Simulation summary

formula & symmetry & system & functional & remark & result \\
\hline
amorphous Si3N4 with 4.3 NH2 and 4.3 NH per nm² & - & etch step (*N)2Si(OH)2 + H2O(g) + H2O(g) → (*N)Si(OH)3 + *NH + H2O(g) (H2O breaking the Si-N back bond, with a second H2O as the proton's relay; once the site has reacted with 1 H2O), at the Si that starts bonded to O at 1.63, O at 1.66, N at 1.75 and N at 1.79 Å, whose 1.75 Å bond breaks, 1.16 nm² cell & r²SCAN+rVV10 & its edge-sharing tetrahedra may be unusually reactive; one patch of a glass that a learned potential made; one site of one small amorphous model; the surface is metastable, as it has a lower form & zero-point correction ΔE$_{ZPE}$ to the energy of reaction from isolated reactants to isolated products 0.16 eV \\
α-quartz SiO$_{2}$ & - & $\mathrm{S_{O}}$-$\mathrm{Zr_{Si}}$ complex, net spin 1 μB at charge +3 and 0 μB at charge +2, in a metastable form at charge +2 & HISS & it has rearranged away from the named sites; an unsure charge correction & ΔQ (+3/+2) 10.52 amu^½ Å; largest single-atom relaxation between charge states +3 and +2 0.68 Å \\
AlN(10-10), with one F on each top Al and one H on each top N, after replacing 4.3 N per nm² by 3 F each & - & removal of one surface atom as AlF3(g), 0.93 nm² cell & RPBE//r²SCAN+rVV10 & not checked against measurements; a rebuilt layer, which a real surface needn't reach; an upper bound & energy of removal at the most favourable site found, using surface ligands where any are needed 1.79 eV \\
amorphous In-Ga-O with In:Ga = 1:5 & - & O atom (of those within 4 Å) whose 1s level changes most at an O vacancy holding two H (charge 0) & r²SCAN ΔSCF & not checked against measurements; a learned potential made the glass; some sites include a lasting rearrangement of the glass & mean shift in O 1s core-electron binding energy (ΔCEBE) across 8 sites, measured from the oxygen average in the defect-free film -0.23 eV; O 1s core-level binding energy shift relative to the O average in the defect-free film (minimum over 8 sites) -0.68 eV; O 1s core-level binding energy shift relative to the O average in the defect-free film (maximum over 8 sites) 0.56 eV; O 1s binding energy shift scatter (1σ, 8 sites) 0.44 eV \\
W(CO)6 adsorbed on bare Pt(111) & - & coverage 0.94 per nm², intact & r²SCAN+rVV10 & the program warned about an electronic state; at best metastable, as a reacted form is lower in r2SCAN+rVV10 & min. d(C–Pt), adsorbate C to surface Pt 1.95 Å; largest change in W-C bond length on adsorption 0.230 Å; largest change in C-O bond length on adsorption 0.025 Å \\
cubic In$_{2}$O$_{3}$ & - & $\mathrm{Al_{In}}$-$\mathrm{Mo_{In}}$ complex, charge +2, spin 1/2, on the In site with 6 O at a mean 2.18 Å and the In site with 6 O at a mean 2.19 Å, about C1 symmetry, nucleus: Al with 5 O at 1.83 to 1.97 Å, part of the defect, 3.53 Å from the atom with the most spin & hybrid DFT (HSE06) & rough, as it's sensitive to the k-mesh; the isotropic part lacks core polarization & a$_{iso}$(²⁷Al) 3.88 MHz; axial part b of the aluminum-27 hyperfine interaction (A∥ = A$_{iso}$ + 2b) 0.56 MHz \\
wurtzite GaN & P63mc & Ge on Ga's site next to Li on Ga's site, charge +1, spin 1, about C1 symmetry, nucleus: N with 3 Ga at 1.95 to 1.96 Å and 1 Li at 2.22 Å, 3.54 Å from the atom with the most spin & hybrid DFT (HSE06) & - & isotropic hyperfine parameter A$_{iso}$ of ¹⁴N 12.6 MHz; dipolar hyperfine coupling T of ¹⁴N (A∥ = A$_{iso}$ + 2T) 17.7 MHz; quadrupolar coupling constant C$_{Q}$ for nitrogen-14 4.44 MHz; EFG asymmetry (V$_{xx}$ − V$_{yy}$)/V$_{zz}$ 0.03; spin density integrated over the atom's Voronoi cell 0.765 electrons; site-projected net spin of s character (PAW sphere) 0.019 electrons \\
hydroxylated m-HfO$_{2}$($\bar{1}$11) with terminal and bridging OH coverages of 2.3 and 2.3 nm⁻² & - & O atom (in C4H11O3Si; bonded to C and Si, and to Hf of the surface; one of 2 alike) of the adsorbed product of the step O-Si(OEt)3* + H2O → O-Si(OH)(OEt)2* + EtOH (earlier: Si(OEt)4 binds at O-H and loses OEt as EtOH), coverage 0.76 per nm² & r²SCAN on r²SCAN+rVV10 geometries & the product may have lower forms & Bader charge on O in the ground state -1.37 e; final-state Bader charge of O, including the core-hole charge -0.80 e; change in adsorbate Bader electron population from the ground state to the core-hole state (overestimates electron transfer) 0.19; spread of the O 1s initial-state shifts across like atoms (highest minus lowest) 0.24 eV \\
N on O's site near the interface of amorphous Al2O3 on amorphous InGaZnO4 & - & 1.4 Å into the amorphous Al2O3 from interface 2, at a site bonded to 3 Al & hybrid DFT (HSE06) & one site in one model; this method missed its lab check & defect effective U parameter centered on charge state 0 1.35 eV \\
amorphous In-Ga-Zn oxide (In:Ga:Zn = 2:1:3) & - & O atom (bonded to 1 Ga and 3 Zn at 1.95 to 2.09 Å), defect-free, quenched sample 7 & HSE06 on r²SCAN geometries & such values missed their lab check; a learned potential made the glass & ¹⁷O quadrupole coupling C_Q (eQV_zz/h) 3.34 MHz \\
Ga substituting for Nb in amorphous NbN & - & mean over sites & PBEsol on r²SCAN geometries & not checked against measurements; a learned potential made the glass; some hops end in hardly any well; only 2 sites gave a value; sites were chosen for an easy hop of the host's atom & vacancy exchange barrier with a neighboring Nb vacancy 0.15 eV \\
amorphous InGaZnO_x (In/Ga/Zn molar ratio 5/1/6) & - & O atom (bonded to 2 In and 2 Zn; 3.49 Å from the defect) at an O vacancy (charge +2; the missing O was bonded to 1 In, 1 Ga and 2 Zn; nearest metals Zn at 1.9 Å, Zn at 2.2 Å, Ga at 2.4 Å, In at 2.6 Å and Zn at 3.1 Å) & DFT (r2SCAN) & such values missed their lab check; a learned potential made the glass & ¹⁷O quadrupole coupling C_Q (eQV_zz/h) 2.14 MHz; electric-field-gradient (EFG) asymmetry η 0.63 \\
magnesium and titanium co-doped AlN, hexagonal BN-like polymorph with planarity enforced, 16.7% and 16.7% of cation sites respectively & - & clamped to the wurtzite phase's (0001) plane at 0% biaxial strain, one quasi-random Al32Mg8Ti8N48 cell & DFT-PBEsol & not checked against measurements & energy relative to the wurtzite film 219.8 meV per formula unit \\
polar orthorhombic (Pca21) ZrO2 with Sn on 6.25% of the cation sites & - & (111) film at -2% biaxial strain, one quasi-random Zr30Sn2O64 cell, uniform polarization reversal through the tetragonal structure & r²SCAN+rVV10 & - & cell volume per cation at the saddle point 33.55 Å3; calculated E$_{gap}$ (at the transition state) 4.4 eV \\
initially bare TiN(100), after adding 8.4 Cl per nm² & - & one impact of a neutral 50 eV Ar atom, incident along the normal, aimed at a point 0.1 Å from the highest atom, which is Cl, on a line that passes 0.10 Å from Cl 2.2 Å above the top and 0.10 Å from Ti at the top, slab at 0 K & r²SCAN+rVV10 on r²SCAN geometries & not checked against measurements; an atom too slow to escape was removed all the same; one trajectory, not a mean & E$_{final}$ − E$_{initial}$ (relaxed slab + outgoing species at rest vs. untouched slab + free projectile) 3.07 eV \\
cubic ScAl & Pm$\bar{3}$m, cubic & free-standing [111] NW (diameter 0.77 nm), 14 atoms per repeat, as Al7Sc7 & RPBE on rescaled r²SCAN geometries & this method missed its lab check on elements' work functions; partly reconstructed from the ideal cut & WF 3.44 eV \\
polar orthorhombic (Pca21) HfO2 with Sc on 3.12% of the cation sites and V on 3.12% of the cation sites & - & stress-free, one quasi-random Hf30ScVO64 cell, lowest unconstrained path found for polarization reversal in 32 formula units & DFT (r2SCAN) & not checked against measurements & polarisation switching barrier 50.2 meV per formula unit \\
amorphous Ga-Zn-O with Ga:Zn = 2:1 & - & Ga atom (bonded to 4 O at 1.80 to 1.90 Å), defect-free, quenched sample 3 & HSE06 on r²SCAN geometries & such values missed their lab check; a learned potential made the glass & ⁷¹Ga C_Q 16.5 MHz \\
clean amorphous Al$_{2}$O$_{3}$ surface & - & surface O atom (bonded to H and 2 Al; donating an H bond to O; 0.2 Å below the adsorbate-free surface's top heavy atom) beside reacted MeOH (split into CH3O (on Al) and H (on O)), coverage 0.90 per nm² & PBEsol ΔSCF on r²SCAN+rVV10 geometries & one small patch, and a learned potential made the glass; other products may be lower & BE(O 1s) relative to E$_{vac}$ of the surface prior to adsorption (single-line experimental calibration) 537.63 eV; O 1s BE shift from the substrate signal 0.74 eV \\
heavily Zn-doped InAlP$_{2}$ (P-4m2) with 3.12% substitution on the Al sublattice (3.4×10²⁰ cm⁻³) & - & ordered alloy, periodic array of neutral dopants, at the undoped r2SCAN lattice, no spin-orbit coupling & LAK on r²SCAN geometries & not checked against measurements & p/N$_{A}$ 1 \\
Al substituting for Co at the coincidence interface of Si-terminated CoSi2(111) with bcc Ta(110) & - & one solute atom per 1.22 nm², matched at 5:8 surface cells, rotated by 24.7°, Ta strained by 0.5% and -1.5% & DFT (r2SCAN) & this method missed its lab check; an idealized interface, with no sites tried inside the Ta; the conductor would break within itself first & Rice-Wang change in work of separation per solute atom, solute on the Ta fracture surface (negative if embrittling) -0.26 eV; work of separation with solute minus that without, per area (solute on the Ta side of the fracture) -0.03 J m⁻² \\
an extra Co atom in amorphous SiO2 of low density & - & charge -1, Fermi level at mid-gap, mean over cells' lowest sites & HSE06 on r²SCAN geometries & not checked against measurements; the glass is a bond-switching model & insertion energy relative to an isolated Co atom 1.66 eV \\
amorphous InGaZnO_x (In/Ga/Zn molar ratio 2/1/1) & - & Zn atom (bonded to 4 O; 3.18 Å from the defect) at an O vacancy with one H 2.6 Å away (charge -1; as H on metal; the missing O was bonded to 2 In and 2 Zn; the metals nearest to the vacant site are Zn at 1.6 Å, In at 1.9 Å, In at 2.1 Å, Zn at 2.5 Å and Zn at 3.5 Å) & HSE06 on r²SCAN geometries & such values missed their lab check; a learned potential made the glass; metals trap two of the electrons, and in HSE06 such forms are almost never as stable as charge +1; the sign means little, as η is near 1 & ⁶⁷Zn NQCC (C_Q) -21.0 MHz \\
cubic BN & F$\bar{4}$3m, cubic & $\mathrm{Vac_{B}}$, net spin 1 μB at charge -2 and 0 μB at charge -3 & hybrid DFT (HSE06) & - & ΔQ (-2/-3) 0.50 amu^½ Å; largest single-atom relaxation between charge states -2 and -3 0.06 Å \\
cubic CoSi & P2$_{1}$3, cubic & randomly located oxygen interstitial defects (O_i), 6.2 per 100 lattice sites, begun with parallel moments & DFT-PBEsol & - & typical spacing from one oxygen atom to the closest other oxygen atom 3.49 Å; typical interatomic distance from oxygen to the closest cobalt atom 1.86 Å; typical interatomic distance from oxygen to the closest silicon atom 1.72 Å; typical spacing from one cobalt atom to the closest other cobalt atom 2.63 Å; typical interatomic distance from cobalt to the closest silicon atom 2.27 Å; typical spacing from one silicon atom to the closest other silicon atom 2.62 Å \\
bare Ni(111) surface & - & surface Ni atom (bonded to 9 Ni, and to N of the adsorbate; 0.1 Å above the adsorbate-free surface's top heavy atom; one of 4 alike) beside the adsorbed product of the step N2H4 → NH2* + NH2* (N2H4 dissociates at its N-N bond), coverage 1.20 per nm² & r²SCAN ΔSCF on r²SCAN+rVV10 geometries & its calibration, in a metal, may not carry over; the product may have lower forms; about the mean of a spin-split line & Ni 2p3/2 binding energy (referenced to the Fermi level, calibrated to one measured line) 852.25 eV \\
dissociation of adsorbed HCOOH into adsorbed HCOO and H on C$_{6}$H$_{6}$-precovered Mo(321) (1.2 C$_{6}$H$_{6}$ per nm²) & - & 1.67 nm² cell & RPBE//rev-vdW-DF2 & - & energy barrier for the surface reaction from the adsorbed initial state 0.92 eV; activation barrier for the back reaction starting from separately adsorbed products 2.30 eV \\
wurtzite (B4) ZnO with a bare (10$\bar{1}$0) surface & - & surface Zn atom (bonded to 3 O, and to C of the adsorbate; level with the adsorbate-free surface's top heavy atom) beside the adsorbed product of the step AlMe3 → AlMe2* + Me*, coverage 0.75 per nm² & HSE06 ΔSCF on r²SCAN+rVV10 geometries & its lab check passed, but had no case like this; the product may have lower forms & Zn 2p3/2 BE shift from the substrate signal 0.86 eV \\
tetragonal IrO$_{2}$ & P4$_{2}$/mnm, tetragonal & Au solute, rich limits set by the pure elements or spontaneous vacancies, ignoring other compounds & DFT (r2SCAN) & this method missed its lab check; this route is in doubt & activation energy for Ir-vacancy-mediated diffusion at equilibrium under Ir-rich conditions, referenced to the most stable site 8.34 eV; O-rich equilibrium activation enthalpy of diffusion via V_Ir, with its most stable site as the zero of energy 5.48 eV \\
reaction Ir(EtCp)(cod)* → Ir(cod)* + (EtCp)* on Ir(211) precovered with 7.7 CO per nm² & - & 1.82 nm² cell, cod: 1,5-cyclooctadiene & harmonic transition-state theory on rev-vdW-DF2 & this method missed its lab check on clean surfaces' barriers; any barrier to entering the layer is left out; DFT didn't follow the whole path; may be too fast, as any rise to the separated fragments isn't counted & base-10 logarithm of the reaction probability per incident gas molecule at 300 °C, if not blocked by the layer 0.0 \\
amorphous InGaZnO_x (In/Ga/Zn molar ratio 2/1/2) & - & Zn atom (neighbours O at 1.93, 1.96 and 2.05 Å; H at 1.64 Å; nearest metal In at 2.91 Å; 1.64 Å from the defect) at an O vacancy holding two H (charge 0; as two H on metals; the missing O was bonded to 3 In and 1 Zn; nearest metals In at 2.0 Å, Zn at 2.1 Å, In at 2.2 Å, In at 2.3 Å and Zn at 3.6 Å) & LAK on r²SCAN geometries & such values missed their lab check; a learned potential made the glass & ⁶⁷Zn NQCC (C_Q) 23.8 MHz; electric-field-gradient (EFG) asymmetry η 0.09 \\
amorphous InGaZnO_x (In/Ga/Zn molar ratio 1/1/2) & - & In atom (bonded to 5 O and 1 H; to 6 O without the defect; 2.37 Å from the defect) at an O vacancy holding two H (charge +2; as one H on metal and a hydroxyl; the missing O was bonded to 2 In and 2 Zn; nearest metals Zn at 1.9 Å, In at 2.2 Å, In at 2.5 Å, Zn at 2.6 Å and Ga at 3.3 Å) & DFT (r2SCAN) & such values missed their lab check, which had only other elements; a learned potential made the glass & ¹¹⁵In nuclear quadrupole coupling constant (C_Q) 143 MHz; electric-field-gradient (EFG) asymmetry η 0.64 \\